{"compound": "2H-Ge", "method": "rev-vdW-DF2", "remark": "doubtful: the k-points may have missed a band edge, or a crossing of bands", "calculated gap between the highest occupied and lowest unoccupied levels [eV]": 0.168}
{"compound": "tetragonal CaCo2SiGe", "space_group": "#107", "system": "neutral missing Ca atom (V_Ca), 25-atom cell, from the pure elements", "method": "PET-MAD-S 1.6 (machine-learned potential)", "E_f [eV]": 3.30}
{"compound": "monoclinic ScIn3S6(010) surface", "space_group": "#11", "system": "5.7 Å film", "method": "HISS", "calculated VBM–CBM gap [eV]": 2.46}
{"compound": "monoclinic Pt5Ni4(001) surface", "space_group": "#12", "system": "22.7 Å film", "method": "DFT-r2SCAN", "surface energy [J/m^2]": 2.11}
{"compound": "rhombohedral Ca2BiSbO6", "space_group": "#148", "system": "Sn on the Sb site (Sn_Sb), 1 in 4", "method": "DFT-PBEsol", "remark": "doubtful", "cell spin magnetic moment [Bohr magnetons]": 0.402, "highest spin magnetic moment among all atomic sites [Bohr magnetons]": 0.027}
{"compound": "Ta2NbV2N5", "space_group": "P3m1", "system": "neutral N vacancy (site 4 of 5), 40-atom cell, from the pure elements", "method": "DFT-PBEsol", "E_f [eV]": 4.54}
{"compound": "monoclinic Mg6YSc3Co4", "space_group": "#8", "method": "HSEsol+SOC", "remark": "doubtful: it includes the strain energy of another functional's geometry", "formation energy referenced to the Cmmm phases of Mg3Y2Co2 and Mg3Sc2Co2 [meV per atom]": 9.892}
{"compound": "A15 Mo3Pt", "space_group": "Pm-3n", "method": "DFT-r2SCAN", "density of states within about 0.4 eV of the Fermi energy [states/eV per atom]": 0.973}
{"compound": "hexagonal Y3PtAu2In3(10-10) surface", "space_group": "#189", "system": "13.3 Å film", "method": "r2SCAN+SOC", "WF [eV]": 3.53}
{"compound": "Co2Pt2Cu", "space_group": "Imm2", "system": "(010) surface, 7.2 Å film", "method": "DFT-r2SCAN", "average nearest-neighbour interatomic distance [Å]": 2.469, "slab thickness d between the centres of the outermost atoms [Å]": 5.694, "minimum distance between any two atoms [Å]": 2.414}
{"compound": "ZrAuZn2", "system": "(110) surface slab, about 9 Å thick, with Cd for the outermost Zn", "method": "DFT-HSE06", "calculated VBM–CBM gap [eV]": 0.00}
{"compound": "trigonal Y3CoAl3Si2", "space_group": "#157", "system": "neutral missing Si atom (V_Si), 27-atom cell", "method": "vdW-DF-cx", "density of states within about 0.4 eV of the Fermi energy [states/eV per atom]": 0.442}